DFT results

r²SCAN+rVV10 predicts that a vacuum-separated Hf₀.₅Zr₀.₅O₂ (111) slab containing 8 cation layers and constructed from the monoclinic structure (space group P21/c) (Hf and Zr in alternate planes, bare) (remark: this method missed its lab check) has a surface relaxation of the metal-layer spacing d_1,2 compared with the bulk crystal (first layer outermost, mean of both surfaces) of -0.2 %, a surface relaxation of the metal-layer spacing d_2,3 compared with the bulk crystal (first layer outermost, mean of both surfaces) of 0.2 %, a surface relaxation of the metal-layer spacing d_3,4 compared with the bulk crystal (first layer outermost, mean of both surfaces) of 0.2 % and a surface relaxation of the metal-layer spacing d_4,5 compared with the bulk crystal (first layer outermost, mean of both surfaces) of 0.1 %. r²SCAN+rVV10 gives an isolated slab with 5 metal-atom layers built from bulk ferroelectric Pca21 HfO₂ in the (111) orientation (polar axis c, with 3 NH3 taken up on each face per 45 Å² cell) (remark: not checked against measurements) a bulk-referenced out-of-plane strain between cation planes 1 and 2 (labeled from the face with positive bound polarization charge) of -2.2 %, a bulk-referenced out-of-plane strain between cation planes 2 and 3 (labeled from the face with positive bound polarization charge) of 1.0 %, a bulk-referenced out-of-plane strain between cation planes 3 and 4 (labeled from the face with positive bound polarization charge) of 0.7 % and a bulk-referenced out-of-plane strain between cation planes 4 and 5 (labeled from the face with positive bound polarization charge) of -0.1 %. r²SCAN+rVV10 gives a vacuum-separated ZrO₂ (111) slab containing 8 cation layers and constructed from the monoclinic structure (space group P21/c) (with 4 × (O replaced by 2 F) on each face per 49 Å² cell) (remark: not checked against measurements) a surface relaxation of the metal-layer spacing d_1,2 compared with the bulk crystal (first layer outermost, mean of both surfaces) of 2.9 %, a surface relaxation of the metal-layer spacing d_2,3 compared with the bulk crystal (first layer outermost, mean of both surfaces) of 0.1 %, a surface relaxation of the metal-layer spacing d_3,4 compared with the bulk crystal (first layer outermost, mean of both surfaces) of 0.1 % and a surface relaxation of the metal-layer spacing d_4,5 compared with the bulk crystal (first layer outermost, mean of both surfaces) of 0.1 %.